BaSrIn₂P₂ [Imma] was studied in optB88-vdW, where its DOS within ~0.4 eV of EF equals 0.308 states/eV per atom.
The (100) surface of Zn6S5Te [C2] (17.4 Å film) was studied in HISS (remark: doubtful: it includes the strain energy of another functional's geometry), where its surface energy per unit area equals 0.50 J/m2.